Computed values

AlGaSn2Te2 [P2/m] / r2SCAN+D3(BJ) / atomic volume: 32 Å³ per atom
monoclinic Sc6As5Se(010) surface [C2/m], 11.5 Å thick layer / r2SCAN-L / density of electronic states g(E) within roughly 0.2 eV on either side of the Fermi level: 0.349 states/eV per atom
Li2HfTeO6 [R3], neutral O vacancy (4-fold site), 70-atom cell, from the pure elements / SCAN+rVV10 (remark: doubtful: it includes the strain energy of another functional's geometry) / ΔE_f: 3.3 eV
SC16 GaAs [Pa-3] / DFT (LDA) / calculated bandgap energy: 0.0 eV; vs measured: GaAs (cubic, F-43m): band gap 1.4 eV (298 K)
YSc3In2N6 [C2], neutral Sc vacancy (site 3 of 3), 36-atom cell / DFT-r2SCAN / total spin magnetic moment of the cell: 3 μB / maximum local spin moment: 0.403 μB
tetragonal Mn2Pt10AsP [I4/mmm] / PBEsol+DMFT / highest long-lived on-site d-electron moment in the paramagnetic (PM) phase: 4.064 μB / largest instantaneous d-shell moment m_inst: 4.150 μB
rhombohedral MgNi2In4 [R-3m] / DFT-PBEsol / atomic volume: 20 Å³ per atom
HgBiAs, (11-20) film, about 8 Å thick, with In for the outermost Hg / DFT-PBEsol / average distance from each atom to its closest neighbor: 2.808 Å / geometric thickness (center to center of the outermost atoms): 6.480 Å / distance from a substituted site to the nearest host atom in the film: 3.017 Å